Simulation summary

Calculations on the Rh_{In} defect in ordered In₀.₂₅Al₀.₇₅P (P4̄3m) (an ordered alloy) with DD-RSH-CAM (remark: less sure for a partly filled d or f shell; a charge may not be stable) yield a transition level above valence band (+2/+1) of 0.22 eV, a transition level below conduction band (+2/+1) of 2.33 eV, a transition level above valence band (-1/-2) of 2.46 eV and a transition level below conduction band (-1/-2) of 0.09 eV.
With r2SCAN with HSE06 band edges, we obtain for the Sb_{Zn} defect in ordered Mg₀.₅Zn₀.₅O (Pmc2₁) (an ordered alloy) (remark: an unsure finite-size correction; the host's gap may be too narrow) a transition level above valence band (+3/+1) of 1.77 eV and a transition level below conduction band (+3/+1) of 2.10 eV.
Calculations on the Sb_{Y} defect in cubic Y₂O₃ (on the Y site with 6 O neighbours at a mean 2.28 Å, net spin 1 μB at charge -3 and 0 μB at charge -4) with hybrid DFT (HSE06) (remark: it has rearranged away from the named sites; one charge is never the lowest (negative U); the same atoms are lower as another defect) yield a transition level above valence band (-3/-4) of 5.01 eV and a transition level below conduction band (-3/-4) of 0.65 eV.
With DFT (r2SCAN), we obtain for the Mo_{Si} defect in zinc-blende SiC (net spin 1 μB at charge +1 and 2 μB at charge 0) (remark: this method missed its lab check) a transition level above valence band (+1/0) of 0.93 eV and a transition level below conduction band (+1/0) of 0.79 eV.
Calculations on interstitial Mn in zinc-blende AlP (F-43m) with r2SCAN with HSE06 band edges (remark: a lower state may be missing; less sure for a partly filled d or f shell) yield a transition level above valence band (+2/+1) of 1.40 eV, a transition level below conduction band (+2/+1) of 0.88 eV, a transition level above valence band (+1/0) of 1.94 eV and a transition level below conduction band (+1/0) of 0.35 eV.
With DFT (r2SCAN), we obtain for Ni on La's site in hexagonal La2O3 (P-3m1) (net spin 2 μB at charge -1 and 1 μB at charge -2, in a metastable form at charge -2) (remark: it has rearranged away from the named sites; this method missed its lab check) a transition level above valence band (-1/-2) of 2.78 eV and a transition level below conduction band (-1/-2) of 1.45 eV.
Calculations on the Mn_{Al} defect in AlN (net spin 3 μB at charge +1 and 4 μB at charge 0) with hybrid DFT (HSE06) yield a transition level above valence band (+1/0) of 1.32 eV and a transition level below conduction band (+1/0) of 4.27 eV.
With r2SCAN with HSE06 band edges, we obtain for the Si_{N} defect in GaN (remark: an unsure finite-size correction; the host's gap may be too narrow; this method missed its lab check) a transition level above valence band (+5/+3) of 0.63 eV, a transition level below conduction band (+5/+3) of 2.59 eV, a transition level above valence band (+3/+1) of 0.74 eV and a transition level below conduction band (+3/+1) of 2.48 eV.
Calculations on the Bi_{W} defect in WO₃ (P2₁/c) with hybrid DFT (HSE06) (remark: spin-orbit coupling matters here, and is left out; the host's gap is unsure; not checked against measurements) yield a transition level above valence band (+3/+1) of 1.04 eV, a transition level below conduction band (+3/+1) of 2.13 eV, a transition level above valence band (+1/-1) of 1.04 eV, a transition level below conduction band (+1/-1) of 2.13 eV, a transition level above valence band (-1/-3) of 2.41 eV and a transition level below conduction band (-1/-3) of 0.75 eV.
Calculations on the P_{Zn} defect in cubic ZnS with r2SCAN with HSE06 band edges (remark: a charge may not be stable; the host's gap may be too narrow) yield a transition level above valence band (-1/-2) of 3.14 eV and a transition level below conduction band (-1/-2) of 0.23 eV.
With DD-r2SCAN, we obtain for Hf_{Al}–Si_{Al} in theta-Al₂O₃ (in its lowest form at each charge) (remark: not checked against measurements) a transition level above valence band (-1/-2) of 7.70 eV, a pressure coefficient of the transition level's height above the valence band (-1/-2) of 10 meV/GPa and a pressure coefficient of the transition level's depth below the conduction band (-1/-2) of 36 meV/GPa.
Calculations on Sb_{Si}–Cᵢ in Si (net spin 1 μB at charge 0 and 0 μB at charge -1) with DFT (r2SCAN) (remark: one charge would lose its carrier to a band; this method missed its lab check) yield a transition level above valence band (0/-1) of 0.79 eV and a transition level below conduction band (0/-1) of -0.02 eV.
Calculations on the Taᵢ defect in ordered Mg₀.₅Zn₀.₅Se (P4̄m2) (an ordered alloy) with r2SCAN+rVV10 with HSE06 band edges (remark: a lower state may be missing; spin-orbit coupling matters here, and is left out; less sure for a partly filled d or f shell; the host's gap may be too narrow) yield a transition level above valence band (+2/+1) of 2.03 eV, a transition level below conduction band (+2/+1) of 0.91 eV, a transition level above valence band (+1/0) of 2.56 eV and a transition level below conduction band (+1/0) of 0.38 eV.
With hybrid DFT (HSE06), we obtain for the Sn_{Mg} defect in ordered Mg₀.₇₅Cd₀.₂₅Te (P4̄3m) (an ordered alloy) (remark: spin-orbit coupling matters here, and is left out; the host's gap may be too narrow) a transition level above valence band (+2/+1) of 0.92 eV, a transition level below conduction band (+2/+1) of 1.83 eV, a transition level above valence band (+1/0) of 1.28 eV and a transition level below conduction band (+1/0) of 1.47 eV.
Calculations on Li on Zn's site next to N on O's site in InGaZnO4 (P2/m) (with its cations ordered, on the O site with 2 Ga + 2 Zn neighbours at a mean 2.03 Å, net spin 1 μB at charge -1 and 0 μB at charge -2) with DFT (r2SCAN) (remark: the pair isn't bound at some charges; one charge would lose its carrier to a band; this method missed its lab check) yield a transition level above valence band (-1/-2) of 2.00 eV and a transition level below conduction band (-1/-2) of -0.21 eV.
Calculations on the Feᵢ defect in ordered Hf₀.₅Zr₀.₅O₂ (P2₁) (an ordered alloy) with hybrid DFT (HSE06) (remark: a lower state may be missing; less sure for a partly filled d or f shell; a charge may not be stable; an unsure finite-size correction; the carriers may be the host's own; the host's gap may be too narrow; this method missed its lab check) yield a transition level above valence band (+5/+4) of 0.15 eV and a transition level below conduction band (+5/+4) of 5.58 eV.
Calculations on the Ptᵢ defect in ordered In₀.₅Al₀.₅P (P4̄m2) with r2SCAN with HSE06 band edges (remark: a lower state may be missing; spin-orbit coupling matters here, and is left out; less sure for a partly filled d or f shell) yield a transition level above valence band (+1/0) of 0.55 eV and a transition level below conduction band (+1/0) of 1.72 eV.
Calculations on the Pt_{Ba} defect in rhombohedral BaTiO₃ with G0W0@r2SCAN + r2SCAN relaxation energies (remark: spin-orbit coupling matters here, and is left out; less sure for a partly filled d or f shell; an unsure finite-size correction; the carriers may be the host's own; a charge may not be stable; the host's gap is unsure; a doubtful quasiparticle; not converged with the cell's size; not checked against measurements) yield a transition level above valence band (+6/+5) of 0.21 eV.
Calculations on the Ruᵢ defect in galena (PbS) with G0W0@r2SCAN + r2SCAN+rVV10 relaxation energies (remark: a lower state may be missing; spin-orbit coupling matters here, and is left out; less sure for a partly filled d or f shell; a charge may not be stable; not converged with the cell's size; not checked against measurements) yield a transition level above valence band (+3/+2) of 0.32 eV.
With hybrid DFT (HSE06), we obtain for the W_{C} defect in C (Fd3̄m) (net spin 0 μB at charge -2 and 1 μB at charge -3) (remark: an unsure charge correction) a transition level above valence band (-2/-3) of 5.21 eV and a transition level below conduction band (-2/-3) of 0.09 eV.
Calculations on Be_{Ga}–S_{O} in monoclinic Ga₂O₃ (in its lowest form at each charge) with hybrid DFT (HSE06) (remark: its two charges lie on unlike sites or axes; not checked against measurements) yield a transition level above valence band (+3/+1) of 1.81 eV, a pressure coefficient of the transition level's height above the valence band (+3/+1) of -27 meV/GPa and a pressure coefficient of the transition level's depth below the conduction band (+3/+1) of 74 meV/GPa.
With HSE06 on r2SCAN geometries, we obtain for an Ag atom inserted into amorphous TiO₂ (mean over cells' lowest sites) (remark: not checked against measurements; a learned potential made the glass; charge or spin leaves the guest in some cells) a transition level above valence band (+2/+1) of 1.28 eV.
With hybrid DFT (HSE06), we obtain for the Rh_{Pb} defect in tetragonal perovskite PbTiO₃ (remark: less sure for a partly filled d or f shell; the host's gap is unsure) a transition level above valence band (+1/0) of 0.84 eV, a transition level below conduction band (+1/0) of 2.28 eV, a transition level above valence band (0/-1) of 1.43 eV and a transition level below conduction band (0/-1) of 1.69 eV.
With r2SCAN with HSE06 band edges, we obtain for the Auᵢ defect in zinc-blende BP (remark: a lower state may be missing; spin-orbit coupling matters here, and is left out; less sure for a partly filled d or f shell) a transition level above valence band (+1/0) of 1.44 eV and a transition level below conduction band (+1/0) of 0.53 eV.
Calculations on the C_{O} defect in ZnO (net spin 3 μB at charge +1 and 2 μB at charge 0) with hybrid DFT (HSE06) (remark: one charge is never the lowest (negative U)) yield a transition level above valence band (+1/0) of 1.30 eV and a transition level below conduction band (+1/0) of 1.24 eV.
Calculations on the Y_{Ge} defect in ordered GeSe₀.₂₅S₀.₇₅ (P1̄) (an ordered alloy, on the 2i site with 3 S neighbours at a mean 2.44 Å) with DD-RSH-CAM + a hydrogenic model with r2SCAN's band mass (remark: this method missed its lab check) yield a transition level above valence band (+1/0) of 1.54 eV and a transition level below conduction band (+1/0) of 0.03 eV.
With r2SCAN with HSE06 band edges, we obtain for Mo on Al's site in rhombohedral LaAlO3 (R-3c) (remark: less sure for a partly filled d or f shell; r2SCAN misplaces the host's 4f levels; the host's gap may be too narrow) a transition level above valence band (+3/+2) of 2.35 eV, a transition level below conduction band (+3/+2) of 2.97 eV, a transition level above valence band (+2/+1) of 2.85 eV, a transition level below conduction band (+2/+1) of 2.47 eV, a transition level above valence band (+1/0) of 3.39 eV and a transition level below conduction band (+1/0) of 1.93 eV.
With DFT (r2SCAN), we obtain for an extra Co atom in amorphous GeSe (mean over cells' lowest sites) (remark: not checked against measurements; a learned potential made the glass; charge or spin leaves the guest in some cells) a transition level above valence band (+2/+1) of 0.19 eV.
Calculations on the v_{Ca} defect in CaF₂ (Fm3̄m) (net spin 1 μB at charge -1 and 0 μB at charge -2) with hybrid DFT (HSE06) yield a transition level above valence band (-1/-2) of 1.86 eV and a transition level below conduction band (-1/-2) of 7.59 eV.
With hybrid DFT (HSE06), we obtain for the Coᵢ defect in 2H-MoTe₂ (P6₃/mmc) (remark: a lower state may be missing; less sure for a partly filled d or f shell; this method missed its lab check) a transition level above valence band (+1/0) of 0.35 eV, a transition level below conduction band (+1/0) of 0.86 eV, a transition level above valence band (0/-1) of 1.07 eV and a transition level below conduction band (0/-1) of 0.14 eV.
With DD-PBE0 on r2SCAN geometries, we obtain for an excess Ir atom in BPSG with B:P:Si = 3:2:14 (mean over cells' lowest sites) (remark: not checked against measurements; the glass is a bond-switching model) a transition level above valence band (+3/+2) of 1.71 eV, a transition level above valence band (+2/+1) of 3.80 eV, a transition level above valence band (+1/0) of 5.16 eV and a transition level above valence band (0/-1) of 6.79 eV.
Calculations on CH group replacing one Se atom in a suspended 1T-HfSe₂ monolayer with dielectric-dependent range-separated hybrid r2SCAN (remark: a shallow level, mostly set by the cell's size; depends on the cell's size; such values missed their lab check) yield a transition level above valence band (0/-1) of 0.54 eV, a transition level below conduction band (0/-1) of 1.52 eV and a transition level relative to the vacuum level (0/-1) of -5.95 eV.